First-principles data

Mg₂AsP₃ [C2, No. 5] by RS-DDH → calculated E_gap 1.8 eV